Formula; Space group; Case; Theory; Remark; Result
CoMg₂Li₉O₃; P3̄m1; -; LDA (VWN); -; "density of states within about 0.4 eV of the Fermi level 0.577 states/eV per atom; spin polarisation near the Fermi level -59.73 %; largest spin moment on one atom 1.440 μB"
Ni₅V; C2/m; (110) surface plane, t_film = 6.3 Å; DFT (r2SCAN); -; work function 4.80 eV
PH₄Br; P4/nmm; point defect Vac_H×, 48-atom host supercell; SCAN+rVV10; -; "net spin moment of the cell 1 μB; largest spin moment on one atom 0.315 μB"
HgS; Pmmn; (100) surface plane, t_film = 8.4 Å; hybrid DFT (HSE06); -; electron affinity 4.58 eV
In₄Ag₂RhBa; R3̄m; (112̄0) surface plane, t_film = 4.6 Å; PET-OMat-S (machine-learned potential); -; surface energy 0.56 J/m²
Ni₇Y₃Ge₄; C2/m; point defect Vac_Y× (site 2 of 2), 28-atom cell, μ_i = μ_i(pure element); DFT (r2SCAN); -; formation energy 4.02 eV
Sn₃CuAg₁₁Sb; Pmm2; point defect Li_Ag (site 6 of 6), on 1 of 22 sublattice sites; optB88-vdW; -; density of states within about 0.4 eV of the Fermi level 0.262 states/eV per atom
LuSb2O4Cl; P4/mmm; neutral Sb-on-Lu antisite, 32-atom cell, from the pure elements; DFT (r2SCAN); -; formation energy 7.97 eV
WTiMo2Te8; P-6m2; Sb substituting for Te (site 1 of 4), 1 in 24; DFT (LDA); -; density of states within about 0.4 eV of the Fermi level 0.378 states/eV per atom
CsCaBr3; Cmcm; (100) surface, 6.4 Å film; hybrid DFT (HSE06); -; calculated smallest direct gap 4.172 eV
Ag8Al; I4/mmm; -; r2SCAN+SOC; -; density of states within about 0.4 eV of the Fermi level 0.266 states/eV per atom
HfNi2As2; P-3m1; -; DFT (PBEsol); -; lowest optical phonon at the zone centre (negative if imaginary) 88.88 cm⁻¹
GaIn₂Se₃; C2/m; point defect Si_Ga, on 1 of 6 sublattice sites; rVV10; -; substitution energy 1.36 eV
MgPt2Ni; I4/mmm; (100) surface, 3.9 Å film; DFT (PBEsol); -; work function 4.17 eV
TaV2W3; P4/mmm; (110) surface, 8.8 Å film; SevenNet-l3i5 (machine-learned potential); -; surface energy 3.14 J/m²
FeNi5; Cmmm; (010) surface, 15.6 Å film; DFT (LDA); -; work function 4.66 eV
Ti4Nb4Ir; I4/mmm; (110) surface, 13.6 Å film; DFT (LDA); doubtful: it includes the strain energy of another functional's geometry; surface energy 2.53 J/m²
TiZr₂Mg₂; I4/mmm; point defect Zrᵢ×, 65-atom host supercell; DFT (r2SCAN); doubtful: the result may have an error that comes from the set-up or the analysis; largest shift of a host atom 2.061 Å
GaZn₂Y₃; P3̄m1; -; DFT (PBEsol); -; "elastic constant C33 142.5 GPa; elastic constant C44 34.53 GPa; Poisson's ratio (Hill average) 0.261; longitudinal speed of sound in a polycrystal 4.547 km/s; transverse speed of sound in a polycrystal 2.587 km/s; elastic Debye temperature 306.3 K"
MnAg2Au6Cu2; C2/m; -; DFT (r2SCAN); -; "density of states within about 0.4 eV of the Fermi level 0.282 states/eV per atom; spin polarisation near the Fermi level -4.83 %; largest spin moment on one atom 4.364 μB; energy of mixing from MnAu8Cu2 and MnAg8Cu2 in the C2/m structure -23.41 meV/atom"
CuPd₂Hf; Pmmn; (100) surface plane, t_film = 4.5 Å; hybrid DFT (HSE06); -; calculated band gap 0.00 eV
SnTaNbO6; Cm; -; MACE-MPA-0 (machine-learned potential); -; lowest optical phonon at the zone centre (negative if imaginary) -44.98 cm⁻¹
AgLuTe₂; P4̄2₁m; (001) surface plane, t_film = 9.2 Å; hybrid DFT (HSE06); -; surface energy 0.32 J/m²
SnCuSb; P3m1; point defect Vac_Sb×, 27-atom cell, μ_i = μ_i(pure element); DFT (r2SCAN); -; formation energy 1.22 eV